Calculated properties

We ran r2SCAN on TaV2P [Cmcm] and found that its electron occupation of the 5d subshell per tantalum atom is 4.2, its centroid of the occupied Ta 5d PDOS (EF = 0) is -2.69 eV, its electron occupation of the 3d subshell per vanadium atom is 4.0, its centroid of the occupied V 3d PDOS (EF = 0) is -2.10 eV, its electron occupation of the 3p subshell per phosphorus atom is 3.7 and its centroid of the occupied P 3p PDOS (EF = 0) is -5.48 eV.